Computed values

According to revTPSS, Mo1 Pt1 Ti2 in P4/mmm has an enthalpy of formation of -0.60 eV/atom.